Simulation summary

Sc3In2N5 (space group R-3m), -3.6% uniaxial strain along [0001], other dimensions held
functional: DFT-PBEsol
me*: 0.63 m_0

TaNbO5 (space group P21/m), -1.2% uniaxial strain along [010]
functional: DFT-PBE
me*: 0.72 m_0

ordered W0.25Mo0.75Se0.5Te1.5 (space group Cm, #8), -0.5% [010] uniaxial strain
functional: rev-vdW-DF2
remark: doubtful
me*: 0.53 m_0

LaGe2SbTe5 (space group P3m1, #156)
functional: rev-vdW-DF2
me*: 0.24 m_0

half-Heusler PtHfGe
functional: DFT (LDA)
me*: 1.00 m_0

MgGeSb2 (space group Pna2_1, #33), (001)-plane biaxial strain: +1%
functional: DFT-PBEsol
me*: 0.04 m_0

PtSn3S6Se2 (space group Cm, #8), at 3 GPa
functional: PBE+D3(BJ)
me*: 0.40 m_0

ordered Ga0.4Al0.6Sb (space group Imm2, #44), (100)-plane biaxial strain: -2.25%
functional: DFT-PBEsol
me*: 0.15 m_0

PbBa2GeF12 (space group C2/m, #12), -1.5% [010] uniaxial strain
functional: PW91
me*: 1.33 m_0

Al2PAs (space group P-4m2)
functional: DFT (LDA)
me*: 0.34 m_0

Hf2SnZrSi2O12 (space group C2, #5)
functional: DFT (LDA)
me*: 0.89 m_0

WMoO6 (space group Pmm2), +1.5% biaxial strain in the (010) plane
functional: DFT-PBE
remark: doubtful: the gap is so narrow that the bands may be inverted
me*: 0.23 m_0

VLiCs2S4 (space group Fddd, #70), +2.4% [010] uniaxial strain, lateral dimensions fixed
functional: GLLB-SC
me*: 1.86 m_0

wurtzite GaAs
functional: DFT-PBE
me*: 0.03 m_0
measured: GaAs (zinc blende, F-43m): electron mass = 0.067 m_e (0 K)

ordered Mg0.5Zn0.5SnO2 (space group P4mm, #99)
functional: r²SCAN+rVV10
me*: 0.37 m_0

CdMgC2S6 (space group R-3), +0.5% biaxial strain in the (0001) plane
functional: DFT-PBE
me*: 0.51 m_0

PbCdSSe (space group P3m1, #156)
functional: PW91
me*: 0.23 m_0

HfPbSc2O6 (space group R-3, #148), at 3 GPa
functional: DFT-PBEsol
me*: 0.79 m_0

ZnCdMgTe3 (space group P3m1, #156)
functional: PBE+D3(BJ)
me*: 0.11 m_0

orthorhombic Ba2SiO4
functional: r²SCAN+D3(BJ)
me*: 0.69 m_0

ordered Hg0.25Zn0.75S (space group P3m1, #156), (0001)-plane biaxial strain: +0.75%
functional: DFT (LDA)
me*: 0.10 m_0

KSrCO3F (space group P-6m2), +2% biaxial strain in the (0001) plane
functional: GLLB-SC
me*: 0.65 m_0

scheelite-type ReAgO4
functional: PBEsol+U
me*: 0.96 m_0

SrAl2TiO6 (space group I-42m)
functional: DFT-PBEsol
me*: 1.33 m_0

Ga3As2N, free-standing 2D crystal
functional: DFT-PBEsol
remark: doubtful: the gap is so narrow that the bands may be inverted
me*: 0.09 m_0

LiBiO3 (space group R-3c)
functional: DFT-PBE
me*: 0.54 m_0

NaMgF3 (space group Pm-3m)
functional: DFT-PBEsol
me*: 0.55 m_0

ordered Sr0.5Ca0.5TiO3 (space group Cmcm, #63)
functional: DFT-PBE
remark: doubtful
me*: 0.69 m_0

ordered WSe1.25Te0.75 (space group P3m1, #156)
functional: DFT (LDA)
me*: 0.47 m_0

AsB3O6 (space group C2, #5), +3% [001] uniaxial strain, lateral dimensions fixed
functional: DFT-r2SCAN
me*: 1.34 m_0

ZnPbSSe (space group P3m1, #156)
functional: DFT-PBEsol
me*: 0.40 m_0

GaAlAsSb (space group R3m)
functional: DFT-r2SCAN
me*: 0.10 m_0